Computed values

A Ge atom occupying a Si lattice site next to a P atom occupying a Si lattice site (Ge_Si–P_Si) in beta-trisilicon tetranitride (total spin moment of 1 μB in the 0 charge state and 0 μB in the -1 charge state, with a metastable structure in the 0 charge state) was studied in r2SCAN + one-dimensional multiphonon theory with HSE06 coupling (remark: one charge is never the lowest (negative U); it has rearranged away from the named sites; one vibration describes it poorly; the carrier moves to other atoms on the way, and a lower barrier may exist; other routes probably dominate; such values missed their lab check badly, and real capture can be far faster), where its σp(T = 300 K) for direct multiphonon capture of a hole at a defect of charge -1 equals 2.7e-14 cm².

the reaction Al(N(CH3)2)3* + ZrBr4* → Al(N(CH3)2)3Br* + ZrBr3* on Al-terminated D023-ZrAl3(110) was studied in RPBE//rev-vdW-DF2 (remark: this method puts whole depositions too far uphill), where its ΔrE for separately adsorbed species equals 0.93 eV.

Within HSE06 on r2SCAN geometries, a Ga atom (bonded to 4 O at 1.85 to 1.90 Å) in a-InGaZnO (In:Ga:Zn = 3:2:1) (defect-free, melt-quenched sample 4) (remark: such values missed their lab check; a learned potential made the glass) is found to have a ⁷¹Ga NMR quadrupolar coupling parameter C_Q of 15.3 MHz.

CH3OH(ads) → CH2OH(ads) + H(ads) on Ru(10-15) at a C2H5 precoverage of 5.9 nm⁻² (simulation cell of 1.35 nm² in the surface plane) was studied in r2SCAN+rVV10//rev-vdW-DF2 (remark: the same calculation in rev-vdW-DF2 missed its lab check on clean surfaces' barriers; the layer rearranges into a higher form than its reference, and a lower one may exist; the layer rearranges into a lower form than its reference; the layer has a lower arrangement that the search missed; the barrier may be too high, as the path starts above the reactants' lowest state; the search may have missed a lower arrangement of the layer), where its reverse barrier referenced to the products adsorbed separately equals 1.17 eV.

Within DFT (r2SCAN), Sn at the Σ9 symmetric tilt grain boundary with [1-10] tilt axis and (114) habit plane in fcc Rh (areal solute density 1/1.23 nm⁻²) (remark: only its sign was checked against measurements; the host has moments that may be an artifact; the fracture surfaces are metastable) is found to have a free-surface minus interface segregation energy per solute atom (Rice-Wang, negative = embrittling), with the solute at its as-cleaved surface site of -0.28 eV and a work of separation with solute minus that without, per area (solute not moved to another surface site after cleavage) of -0.04 J/m^2.

Within r2SCAN molecular dynamics, the recoil ejection of Hf from the surface of clean amorphous HfO2 surface (kick along the outward normal to the Hf atom, which has 5 Hf-O bonds to the surface and lies 1.85 Å below the highest atom, 1.19 nm² cell at 0 K, one trajectory after a recoil of 19.41 eV, the departing fragment being the kicked atoms with any ligands that hung on them, less any that have broken away) (remark: may be off, as the trajectory didn't conserve energy well; a learned potential made the glass) is found to have a height of the departing fragment above its starting position at 136.15 fs of 3.51 angstrom, a height of the departing fragment above its starting position at 196.42 fs of 4.01 angstrom and a height of the departing fragment above its starting position at 253.88 fs of 4.51 angstrom.

the reaction Co(tmeda)Cl2* → Co(CH3N(CH2)CH2CH2N(CH3)CH3)Cl2* + H* on Si-terminated CoSi2(111) precovered with 6.1 I per nm² (1.49 nm² cell, tmeda: tetramethylethylenediamine) was studied in optB88-vdW//rev-vdW-DF2 (remark: the same calculation in rev-vdW-DF2 missed its lab check on clean surfaces' barriers; an adsorbed state may be short-lived; the layer rearranges into a higher form than its reference, and a lower one may exist; the search may have missed a lower arrangement of the layer; the barrier may be too low, as DFT didn't follow the whole path), where its activation energy from the adsorbed reactant equals 1.36 eV.

A C atom occupying an O lattice site next to a Si atom occupying a Zr lattice site (C_O–Si_Zr) in baddeleyite (zirconium(IV) oxide) (most stable geometry for each charge state) was studied in hybrid DFT (HSE06) (remark: not checked against measurements), where its lowest of the three principal elastic dipole components, charge +2, Fermi level pinned to the VBM (positive = lattice dilation) equals -8.5 eV, its intermediate principal value of the force dipole tensor (elastic dipole, positive for dilation of the crystal) in the +2 charge state, EF at the valence band top equals -3.0 eV and its P1 in the +2 charge state for EF = Ev (elastic dipole principal values ordered P1 ≥ P2 ≥ P3, positive for dilatation of the crystal) equals 3.9 eV.

Within hybrid DFT (HSE06), P on O's site in tetragonal PbTiO3 (space group P4mm) (on the 2c site with 2 Ti neighbours at a mean 1.97 Å, with the pure elements as reservoirs) (remark: an unsure finite-size correction; not checked against measurements) is found to have a favoured charge state with the Fermi energy at the middle of the band gap of 7 e.

adsorbed Mn cluster of size n = 6 on an isolated MoS2 monolayer with a 1/16 fraction of S vacancies in its top S plane (most stable configuration found, no reaction with the surface) was studied in r2SCAN+rVV10 (remark: this method missed its lab check), where its cohesive energy per atom of the adsorbed cluster, including its bonding to the surface, vs. free atoms (positive = bound) equals 2.38 eV.

Ge on a lattice site next to O on a lattice site (Ge_C–O_C) in carbon (C) (space group #227) (charge -1, C1 symmetry, local vibrational mode: the only one, mainly a stretch of C-O) was studied in HSE06 at r2SCAN's lattice, where its vibrational frequency in the harmonic approximation equals 1501 1/cm.

Within hybrid DFT (HSE06), a Nb atom occupying an As lattice site (Nb_As) in monoclinic diarsenic triselenide (space group #14) (site 4e (3 × Se, mean bond length 2.43 Å)) is found to have a nearest-neighbour Nb–Se distance, charge state +2 of 2.33 angstrom, a magnitude of the Nb displacement from its lattice site for defect charge +2 of 0.65 angstrom, a nearest-neighbour Nb–Se distance, charge state +1 of 2.43 angstrom, a magnitude of the Nb displacement from its lattice site for defect charge +1 of 0.65 angstrom, a nearest-neighbour Nb–Se distance, charge state 0 of 2.48 angstrom and a magnitude of the Nb displacement from its lattice site for defect charge 0 of 0.50 angstrom.

the product complex of the gas-phase ligand exchange Rh(C2H4)2(acac) + GeH4 → RhH(C2H4)2 + GeH3OC(CH3)(CHC(CH3)(O)) (singlet; acac: acetylacetonate) was studied in ωB97M-V//ωB97X-D3(BJ) (remark: not checked against measurements), where its H_rel (298 K, separated reactants as zero) equals 70.4 kJ/mol.

an O vacancy near the interface of monoclinic ZrO2(001) on amorphous SiO2 (0.6 Å into the amorphous SiO2 from interface 2, at a site bonded to 1 Si + 1 Zr, Fermi level at the VBM of monoclinic ZrO2, against O2 molecules) was studied in HISS (remark: one site in one model; not converged with the cell's size; not checked against measurements), where its E_f (q = +2) equals -2.78 eV.

Au on Si's site next to Te on Si's site in diamond cubic Si (space group Fd-3m) (charge 0, spin 1/2, about Cs symmetry, nucleus: Si with 4 Si at 2.34 to 2.36 Å, 5.77 Å from the atom with the most spin, mean of 2 alike) was studied in r2SCAN on HSE06 geometries (remark: the isotropic part lacks core polarization), where its A_iso(²⁹Si) equals -11.8 MHz and its ²⁹Si anisotropic HFCC A_aniso (A∥ = A_iso + 2A_aniso) equals -2.15 MHz.

Within transition-state theory on r2SCAN+rVV10 with PBEsol's prefactor, one Cu adatom at the A step of Hf(0001), the step with a square microfacet (remark: this method missed its lab check on barriers; the slab's magnetism may be an artefact) is found to have a rate constant k(25 °C) per path for descent of the step by hopping of 1.5 s⁻¹, a rate constant k(100 °C) per path for descent of the step by hopping of 430 s⁻¹, a rate constant k(250 °C) per path for descent of the step by hopping of 260000 s⁻¹ and a rate constant k(400 °C) per path for descent of the step by hopping of 9.3e+06 s⁻¹.